Calculated properties

Calculations on Ni₄Ge [P1̄, no. 2] with HSE06 hybrid DFT yield a density of states within about 0.2 eV of the Fermi level of 0.543 states/eV per atom.